DFT results

Crystal	Symmetry	Case	Theory	Remark	Result
Sc-substituted wurtzite GaN (33.3% cation-site substitution)	-	(0001) layer biaxially strained by -1%, one Ga32Sc16N48 quasirandom cell, no configurational averaging	LDA	not checked against measurements	κ_⊥ (static, perpendicular to c, fixed strain) 10.78; c-axis static dielectric constant, strain-clamped 12.88
Si(100)-(2×1) surface with every surface dimer terminated by one Cl per atom	-	etch step (*Si)2SiCl2 + HCl(g) → (*Si)SiCl3 + *SiH (HCl breaking the Si-Si back bond; once the site has reacted with 1 HCl), 1.18 nm² surface cell	rev-vdW-DF2//r2SCAN+rVV10	not checked against measurements; includes the strain of a crowded layer	pre-reaction adsorption energy, negative for a bound state -0.17 eV; reaction energy ΔE_r from the isolated reactants to the product -0.50 eV
amorphous 1:4:1 indium-gallium-zinc oxide	-	O atom (bonded to 2 Ga and 1 Zn; 2.83 Å from the defect) at an O vacancy holding two H (charge +2; as one H on metal and a hydroxyl; the missing O was bonded to 3 Ga; nearest metals Ga at 1.8 Å, Ga at 2.4 Å, Ga at 2.8 Å, Ga at 2.9 Å and Ga at 3.1 Å)	LAK on r2SCAN geometries	such values missed their lab check; a learned potential made the glass	electric quadrupole coupling constant C_Q of the O-17 nucleus 4.88 MHz
TaP	I41md	free-standing 1.2 nm diameter [100] nanowire, 24 atoms per repeat, as Ta12P12	r2SCAN	not checked against measurements; magnetic here, unlike the bulk, perhaps spuriously; not relaxed again in its lowest spin state	E − E_bulk per atom at 0 K 0.864 eV/atom; (E − E_bulk)/A at 0 K (A the nominal surface area) 2.64 J/m2
clean (0001) facet of Ru	-	reaction Ru(tmm)(CO)3 → Ru(tmm)(CO)3* (between the inhibitors; Ru(tmm)(CO)3 = tricarbonyl(trimethylenemethane)ruthenium) at a full inhibitor layer of isopropanol (bound by iPrOH → C3H7O* + ½ H2; 3.8 per nm²), 1.57 nm² supercell	rev-vdW-DF2//r2SCAN+rVV10	not checked against measurements; the top may be a constrained point on the way into the layer	transition-state energy relative to the separated reactants 1.08 eV; activation barrier from the adsorbed state 1.44 eV
rhombohedral YOF	R-3m	As incorporated on the F sublattice (As_F)	r2SCAN with HSE06 band edges	the host's gap may be too narrow	charge-state transition level (2+/1+) referenced to the VBM 3.02 eV; charge-state transition level (2+/1+) under the CBM 3.62 eV; charge-state transition level (1+/0) referenced to the VBM 3.47 eV; charge-state transition level (1+/0) under the CBM 3.17 eV; charge-state transition level (0/1-) referenced to the VBM 3.91 eV; charge-state transition level (0/1-) under the CBM 2.73 eV
amorphous In-Ge-O (In:Ge = 5:1)	-	-	r2SCAN	a learned potential made the glass; not checked against measurements	4-fold coordinated Ge fraction 70 %; 5-fold coordinated Ge fraction 30 %
Cu(Me-amd) adsorbed on Cu(111)	-	Me-amd: N,N'-dimethylacetamidinate	rev-vdW-DF2	this method missed its lab check	ΔE_ads (negative for stable adsorption) -3.00 eV; formation energy ΔE_f with respect to solid copper and gaseous CH4, NH3 and H2 4.51 eV
near-interface Si dangling-bond defect (two Ge neighbors, one Si neighbor) in HfO2/SiO2/strained Si0.75Ge0.25(001) (lattice-matched in plane to Si)	-	0.6 Å into the Si0.75Ge0.25 from interface 4, the lower (001) face of Si0.75Ge0.25 against SiO2, total charge 0, reaction: Si• + HF → Si-F + H	HISS	one path at one site in one model; a route with other bond changes is lower; the released atom ends up bonded, not free; not checked against measurements	saddle-point energy relative to the neutral dangling bond and HF at infinite separation 1.79 eV
a 4-atom Re cluster on W(110)	-	lowest form found, unreacted with the surface	RPBE	the same calculation in r2SCAN+rVV10 missed its lab check	energy per atom to break the cluster up completely into isolated adatoms on the surface 0.08 eV; energy to remove one atom from the cluster as an isolated adatom 0.25 eV; excess energy per atom relative to the bulk metal 0.72 eV; mean adsorption energy per atom relative to free atoms (positive = exothermic) 6.33 eV; binding energy relative to separate adsorbed clusters of 2 and 2 atoms (positive if bound) 0.68 eV
interstitial H in amorphous Ga-Zn oxide (Ga:Zn = 1:1)	-	mean over samples	r2SCAN	a learned potential made the glass; the activation energy is too high, to judge by measurements	E_m (long-range, from the deepest site), q = +1 1.24 eV
the aqueous oxidation of the Si-Ge bond of SiH2(GeH3)-GeH3 (a cluster model of SiGe) by peracetic acid	-	3 further explicit waters, etchant at 1 mol/L, one-step oxidation	ωB97M-V/SMD//B3LYP-D4	this method missed its lab check	ΔE_elec of the reactant complex vs. separated reactants -29.1 kJ/mol; electronic energy of the transition state relative to the separated reactants (Si-O forms, Ge-O forms, Si-Ge breaks, O-O breaks and H transfer) 64.9 kJ/mol; relative electronic energy of the product complex (separated reactants set to zero) -463.3 kJ/mol